1. β-Ga2O3 (space group C2/m), S on O's site, on the 4i site with 3 Ga neighbours at a mean 1.91 Å: r2SCAN with HSE06 band edges (remark: an unsure finite-size correction; the host's gap may be too narrow) transition level above valence band (+6/+2) 1.22 eV, transition level below conduction band (+6/+2) 2.98 eV
2. Zn substitutional at the Sn site of freestanding single-layer 1T-SnSe₂: rev-vdW-DF2 (remark: such values missed their lab check) transition level above valence band (0/-2) 1.18 eV, transition level below conduction band (0/-2) -0.47 eV, transition level relative to the vacuum level (0/-2) -5.00 eV
3. wurtzite aluminum nitride, Si_N, spin magnetic moments of 3 and 2 μB in charge states +2 and +1, respectively: DFT-HSE06 (remark: the spin is unsure) transition level above valence band (+2/+1) 1.66 eV, transition level below conduction band (+2/+1) 3.93 eV
4. Ta on Hf's site in free-standing monolayer 1T-HfS2: DFT-HSE06 (remark: depends on the cell's size; such values missed their lab check) transition level above valence band (-1/-2) 2.56 eV, transition level below conduction band (-1/-2) -0.38 eV, transition level relative to the vacuum level (-1/-2) -4.50 eV
5. diamond-cubic germanium (space group No. 227), Pᵢ: DD-RSH-CAM (remark: an unsure finite-size correction; a lower state may be missing; spin-orbit coupling matters here, and is left out; a charge may not be stable; this method missed its lab check) transition level above valence band (+1/0) 0.37 eV, transition level below conduction band (+1/0) 0.34 eV, transition level above valence band (0/-1) 0.48 eV, transition level below conduction band (0/-1) 0.23 eV
6. 2H-molybdenum diselenide, Naᵢ: DD-RSH-CAM + a hydrogenic model with r2SCAN's band mass (remark: a lower state may be missing; this method missed its lab check) transition level above valence band (+1/0) 1.33 eV, transition level below conduction band (+1/0) 0.05 eV
7. orthorhombic silicon carbodiimide nitride (Si₂CN₄) (space group No. 41), Gd_Si: DFT-HSE06 (remark: the host's gap may be too narrow; not checked against measurements; 4f levels left out) transition level above valence band (0/-1) 0.87 eV, transition level below conduction band (0/-1) 4.94 eV
8. wurtzite beryllia, Clᵢ: G0W0@r2SCAN + r2SCAN relaxation energies (remark: a lower state may be missing; the guest may have taken a host atom's site; a charge may not be stable; an unsure finite-size correction; the carriers may be the host's own; the host's gap may be too narrow; the carriers probably lie mostly on the host's atoms; not converged with the cell's size; not checked against measurements) transition level above valence band (+2/+1) 0.11 eV
9. Ga_S in free-standing monolayer 2H-WS₂: rev-vdW-DF2 (remark: such values missed their lab check) transition level above valence band (+1/0) 0.54 eV, transition level below conduction band (+1/0) 1.32 eV, transition level relative to the vacuum level (+1/0) -5.39 eV, transition level above valence band (0/-1) 1.59 eV, transition level below conduction band (0/-1) 0.28 eV, transition level relative to the vacuum level (0/-1) -4.34 eV
10. HfZrO4 (space group P21), Na on Zr's site, an ordered alloy: DFT-HSE06 (remark: the host's gap may be too narrow) transition level above valence band (0/-1) 1.02 eV, transition level below conduction band (0/-1) 4.73 eV, transition level above valence band (-1/-3) 1.49 eV, transition level below conduction band (-1/-3) 4.25 eV
11. intralayer interstitial C in free-standing monolayer MoS₂ (2H phase): dielectric-dependent range-separated hybrid r2SCAN (remark: the same atoms are lower as another defect; such values missed their lab check) transition level above valence band (0/-1) 2.37 eV, transition level below conduction band (0/-1) 0.38 eV, transition level relative to the vacuum level (0/-1) -4.29 eV
12. CN_Te defect in free-standing single-layer 2H-MoTe₂: rev-vdW-DF2 (remark: such values missed their lab check) transition level above valence band (+1/0) 0.70 eV, transition level below conduction band (+1/0) 0.41 eV, transition level relative to the vacuum level (+1/0) -4.38 eV, transition level above valence band (0/-1) 1.01 eV, transition level below conduction band (0/-1) 0.10 eV, transition level relative to the vacuum level (0/-1) -4.07 eV
13. m-hafnium dioxide, Au_Hf, global-minimum configuration found for each charge state: DFT-HSE06 (remark: not checked against measurements) transition level above valence band (+1/-1) 1.39 eV, pressure coefficient of the transition level's height above the valence band (+1/-1) 14 meV/GPa, pressure coefficient of the transition level's depth below the conduction band (+1/-1) -14 meV/GPa
14. 4H-SiC (space group P63mc), O on C's site, in its lowest form at each charge: DFT-r2SCAN (remark: its two charges lie on unlike sites or axes; not checked against measurements) transition level above valence band (+1/0) 1.95 eV, pressure coefficient of the transition level's height above the valence band (+1/0) 9 meV/GPa, pressure coefficient of the transition level's depth below the conduction band (+1/0) -7 meV/GPa
15. additional Sn atom in organosilicate glass (SiCOH) with a 25% fraction of CH₂ bridging groups, mean of per-cell minimum-energy sites: HSE06 on r2SCAN geometries (remark: not checked against measurements; the glass is a bond-switching model) transition level above valence band (+2/+1) 1.90 eV, transition level above valence band (+1/0) 2.68 eV
16. β-silicon nitride (space group No. 176), Pd_Si, spin magnetic moments of 1 and 0 μB in charge states -3 and -4, respectively: DD-r2SCAN (remark: an unsure charge correction) transition level above valence band (-3/-4) 5.20 eV, transition level below conduction band (-3/-4) 1.75 eV
17. zinc-blende gallium(III) arsenide (space group No. 216), B_Ga–Hᵢ, global-minimum configuration found for each charge state: DD-r2SCAN transition level above valence band (0/-1) 0.57 eV, pressure coefficient of the transition level's height above the valence band (0/-1) -35 meV/GPa, pressure coefficient of the transition level's depth below the conduction band (0/-1) 148 meV/GPa
18. alpha-aluminium oxide (space group No. 167), N_O–Cuᵢ, global-minimum configuration found for each charge state: DFT-HSE06 (remark: not checked against measurements) transition level above valence band (+2/+1) 1.60 eV, pressure coefficient of the transition level's height above the valence band (+2/+1) -7 meV/GPa, pressure coefficient of the transition level's depth below the conduction band (+2/+1) 59 meV/GPa
19. P substitutional at the Se site of freestanding single-layer 1T-ZrSe₂: r2SCAN+rVV10 + spin-orbit coupling (remark: depends on the cell's size; such values missed their lab check) transition level above valence band (+2/+1) -0.51 eV, transition level below conduction band (+2/+1) 1.20 eV, transition level relative to the vacuum level (+2/+1) -6.35 eV
20. diamond cubic silicon, Feᵢ–Hᵢ, overall spin moment 2 μB when the defect charge is +1, 3 μB when it is 0, metastable arrangement when it is 0: HISS (remark: this method missed its lab check) transition level above valence band (+1/0) 0.83 eV, transition level below conduction band (+1/0) 0.59 eV
21. monoclinic Al₇BN₈ (space group No. 8), Zn_Al, ordered compound, not a random alloy, Wyckoff site 4b, 4 × N at d_avg = 1.90 Å: DFT-HSE06 (remark: a charge may not be stable; the host's gap may be too narrow; not checked against measurements) transition level above valence band (+3/+2) 0.02 eV, transition level below conduction band (+3/+2) 5.04 eV
22. Os substitutional at the Pt site of freestanding single-layer 1T-PtSe₂: rev-vdW-DF2 (remark: such values missed their lab check) transition level above valence band (+1/0) 0.02 eV, transition level below conduction band (+1/0) 1.28 eV, transition level relative to the vacuum level (+1/0) -5.84 eV, transition level above valence band (0/-1) 0.95 eV, transition level below conduction band (0/-1) 0.36 eV, transition level relative to the vacuum level (0/-1) -4.91 eV
23. zinc-blende SiGe (space group F-43m), Mn on Si's site, an ordered alloy, net spin 2 μB at charge +1 and 3 μB at charge 0: DFT-r2SCAN (remark: may be a broken-symmetry spin state; one charge would lose its carrier to a band; this method missed its lab check) transition level above valence band (+1/0) -0.04 eV, transition level below conduction band (+1/0) 0.82 eV
24. quartz (silicon dioxide) (space group No. 154), Ce_Si: G0W0@r2SCAN + r2SCAN relaxation energies (remark: less sure for a partly filled d or f shell; a charge may not be stable; an unsure finite-size correction; the carriers may be the host's own; the host's gap may be too narrow; a doubtful quasiparticle; not converged with the cell's size; not checked against measurements) transition level above valence band (+2/+1) 0.54 eV
25. cubic scandium(III) oxide (space group No. 206), Clᵢ: DD-RSH-CAM (remark: a lower state may be missing; the host's gap may be too wide; this method missed its lab check) transition level above valence band (+3/+1) 1.71 eV, transition level below conduction band (+3/+1) 5.57 eV
26. isolated Ni adatom on an unsupported GaSe monolayer: r2SCAN+rVV10 (remark: the same atoms are lower as another defect; such values missed their lab check) transition level above valence band (-1/-2) 2.84 eV, transition level below conduction band (-1/-2) -0.25 eV, transition level relative to the vacuum level (-1/-2) -3.24 eV
27. hexagonal lanthanum(III) oxide (space group No. 164), Zn_La: DFT-HSE06 (remark: r2SCAN misplaces the host's 4f levels; the host's gap may be too narrow; not checked against measurements) transition level above valence band (+1/-1) 1.33 eV, transition level below conduction band (+1/-1) 3.94 eV, transition level above valence band (-1/-3) 4.58 eV, transition level below conduction band (-1/-3) 0.70 eV
28. cubic diamond (carbon), Hᵢ, spin magnetic moments of 0 and 1 μB in charge states +1 and 0, respectively: DFT-HSE06 transition level above valence band (+1/0) 1.54 eV, transition level below conduction band (+1/0) 3.75 eV
29. wurtzite zinc(II) oxide, Niᵢ: r2SCAN with HSE06 band edges (remark: a lower state may be missing; less sure for a partly filled d or f shell; a charge may not be stable; the host's gap may be too narrow) transition level above valence band (+2/+1) 2.08 eV, transition level below conduction band (+2/+1) 0.46 eV, transition level above valence band (+1/0) 2.32 eV, transition level below conduction band (+1/0) 0.23 eV
30. Ti adatom on free-standing monolayer 2H-WSe₂: DFT-HSE06 (remark: a charge is only barely stable; such values missed their lab check) transition level above valence band (+2/+1) 0.03 eV, transition level below conduction band (+2/+1) 2.05 eV, transition level relative to the vacuum level (+2/+1) -5.45 eV
31. wurtzite CdS (space group P63mc), As on Cd's site: DFT-HSE06 (remark: a charge may not be stable) transition level above valence band (+3/+2) 0.32 eV, transition level below conduction band (+3/+2) 1.91 eV, transition level above valence band (+2/+1) 0.33 eV, transition level below conduction band (+2/+1) 1.89 eV
32. CuAu-I ordered In₀.₅Ga₀.₅As, In_As, spin magnetic moments of 1 and 0 μB in charge states +1 and 0, respectively: HISS (remark: this method missed its lab check) transition level above valence band (+1/0) 0.30 eV, transition level below conduction band (+1/0) 0.65 eV